Computed values

- SnGe2 (P3m1): PBEsol cell volume per atom 26.7 Å^3/atom
- CsRbH2 (P4/mmm): r2SCAN cell volume per atom 30.0 Å^3/atom
- La8O4Se7S (P1): MACE-MPA-0 (machine-learned potential) cell volume per atom 24.4 Å^3/atom
- Sn2SiC (Pmn2_1): r2SCAN cell volume per atom 19.0 Å^3/atom